Computed values

Within PBE, Mg4S2SeTe (Pm, no. 6) is found to have an average distance between Mg and its 4 nearest neighbours of 2.588 Å. Hg2MgZnSe2Te2 (Pmm2, no. 25) (superlattice, 1/1 stacking) was studied in PBE, where its average distance between Mg and its 4 nearest neighbours equals 2.702 Å.